| formula | symmetry | system | theory | single-atom argon binding energy in the host [eV] | ΔV on adding one Ar atom [Å3] | total magnetic moment of the cell with one extra Ar atom relative to the pristine cell [μB] |
|---|---|---|---|---|---|---|
| MgHf3N4 | Pm-3m | interstitial Ar | r2SCAN | -12.52 | 23.3 | 0.00 |